* Rh4LiSn7 (space group Imma), far pair: PBEsol (remark: doubtful: the cell, or its vacuum, may be too small for this result) pair interaction energy (negative = attractive) 0.166 eV
* cubic ordered In₀.₇₅Ga₀.₂₅ (space group Pm3̄m): HSE06 near-Fermi-level density of states (DOS, window half-width ≈ 0.4 eV) 0.394 states/eV per atom
* Cs2TeO2F4 (space group C2/m), (010) surface, 6.3 Å film: HSE06 E_vac − E_VBM 6.8 eV
* SrAl4O7 (space group C2/c), In substituting for Sr, 1 in 4: r2SCAN total spin moment per cell 1 μ_B, largest on-site spin moment 0.322 μ_B
* cubic AuBiTe (gold bismuth telluride) (space group P2₁3): HSE06 (remark: doubtful: it includes the strain energy of another functional's geometry) formation energy per atom -0.1 eV per atom
* tetragonal Ni₄InSn₆ intermetallic (space group I4̄2m), (100) facet, 10.1 Å thick: r2SCAN near-Fermi-level density of states (DOS, window half-width ≈ 0.2 eV) 0.564 states/eV per atom
* monoclinic ordered In₀.₄Al₀.₆P₀.₈Sb₀.₂ (space group Cm), (010) facet, 8.2 Å thick: HISS computed electronic band gap 2.1 eV
* CoIr2Cu3Al3 (space group Fmm2): MS1 near-Fermi-level density of states (DOS, window half-width ≈ 0.4 eV) 0.405 states/eV per atom
* V2Si2O7 (space group C2/m), In substituting for Si, 1 in 6: GAM total spin moment per cell 11 μ_B, largest on-site spin moment 1.935 μ_B
* W2VReS8 (space group Imm2): r2SCAN+rVV10 (remark: doubtful: it includes the strain energy of another functional's geometry) formation energy per atom -1.0 eV per atom
* monoclinic Cu₂Ni₃Pd₂ intermetallic (space group Cm): LDA computed electronic band gap 0.0 eV
* tetragonal La₂Cu₃GaGe₄ (lanthanum copper gallium germanide) (space group P4̄m2), In_Ge (site 1 of 3), sublattice concentration 1/16: HSE12 near-Fermi-level density of states (DOS, window half-width ≈ 0.4 eV) 0.178 states/eV per atom